DFT results

Task: estimate the SevenNet-l3i5 (machine-learned potential) result for the (010) face of CaPtSi in No. 62 (film 4.3 angstroms in thickness).
Answer: surface energy 0.67 J/m2

Task: estimate the r²SCAN+rVV10 result for the (100) face of V2AuS4 in No. 44 (film 6.3 angstroms in thickness).
Answer: surface energy 1.19 J/m2

Q: What does LDA give for the (110) face of L10 PdCd (film 10.6 angstroms in thickness) (remark: doubtful: it includes the strain energy of another functional's geometry)?
A: The surface energy is 1.49 J/m2.

Task: estimate the GGA-PBEsol result for the (110) surface of Mn2As in F-43m (5.8 Å film) (remark: doubtful).
Answer: surface energy 1.88 J/m2

Task: estimate the vdW-DF-cx result for the (110) face of PdAu4Ag4 in No. 139 (film 12.2 angstroms in thickness) (remark: doubtful: it includes the strain energy of another functional's geometry).
Answer: surface energy 1.35 J/m2

Q: What does r²SCAN give for the (001) face of ordered In0.6Ga0.4Te in No. 139 (film 15.0 angstroms in thickness)?
A: The surface energy is 0.26 J/m2.

Q: What does r²SCAN give for the (100) face of NiBiTe in No. 31 (film 11.9 angstroms in thickness)?
A: The surface energy is 0.63 J/m2.

Task: estimate the WC result for the (110) face of AuCu in No. 221 (film 6.5 angstroms in thickness) (remark: doubtful: it includes the strain energy of another functional's geometry).
Answer: surface energy 1.27 J/m2

Q: What does MACE-MPA-0 (machine-learned potential) give for the (110) surface of TiW2CrN2 in P4mm (6.3 Å film)?
A: The surface energy is 1.88 J/m2.

Q: What does PET-OMat-S (machine-learned potential) give for the (10-10) face of BaMg2FeH8 in No. 164 (film 11.7 angstroms in thickness)?
A: The surface energy is 0.41 J/m2.

Task: estimate the SOGGA result for the (11-20) surface of KPtF6 in R-3m (11.4 Å film) (remark: doubtful: it includes the strain energy of another functional's geometry).
Answer: surface energy 0.08 J/m2

Task: estimate the GGA-PBEsol result for the (100) surface of CsCNSe in Pnma (12.1 Å film).
Answer: surface energy 0.12 J/m2

Task: estimate the EAM (force field) result for the (100) face of TaPt2Ni in No. 59 (film 8.8 angstroms in thickness).
Answer: surface energy 2.05 J/m2

Task: estimate the PET-OMAD-S (machine-learned potential) result for the (100) face of MgZr3 in No. 59 (film 10.3 angstroms in thickness).
Answer: surface energy 1.44 J/m2

Q: What does HSE06 give for the (110) face of MgBeSe2 in No. 122 (film 6.0 angstroms in thickness)?
A: The surface energy is 0.49 J/m2.

Task: estimate the r²SCAN result for the (010) surface of Rb2SrSn2Se4 in C2/m (6.3 Å film).
Answer: surface energy 0.38 J/m2

Task: estimate the r²SCAN+SOC result for the (10-10) face of RhCu5 in No. 155 (film 3.8 angstroms in thickness) (remark: doubtful: it includes the strain energy of another functional's geometry).
Answer: surface energy 1.96 J/m2

Q: What does GGA-PBEsol give for the (110) face of YScAg4 in No. 123 (film 10.1 angstroms in thickness)?
A: The surface energy is 1.14 J/m2.

Task: estimate the HSE06 result for the (110) face of Nb5Cu in No. 123 (film 9.3 angstroms in thickness) (remark: doubtful: it includes the strain energy of another functional's geometry).
Answer: surface energy 2.32 J/m2

Q: What does SevenNet-0 (machine-learned potential) give for the (11-20) face of CdIn4Sb4S in No. 160 (film 4.5 angstroms in thickness)?
A: The surface energy is 0.23 J/m2.

Q: What does GGA-PBEsol give for the (010) face of In2AlSb3 in No. 44 (film 20.3 angstroms in thickness)?
A: The surface energy is 0.45 J/m2.

Q: What does optPBE-vdW give for the (11-20) face of LaAg2Zn in No. 166 (film 9.1 angstroms in thickness) (remark: doubtful: it includes the strain energy of another functional's geometry)?
A: The surface energy is 0.91 J/m2.

Task: estimate the GGA-PBEsol result for the (100) face of Fe2Pt2Ni3 in No. 12 (film 8.1 angstroms in thickness).
Answer: surface energy 2.60 J/m2

Q: What does r²SCAN+SOC give for the (10-10) surface of CaTaN2 in R-3m (5.4 Å film)?
A: The surface energy is 2.00 J/m2.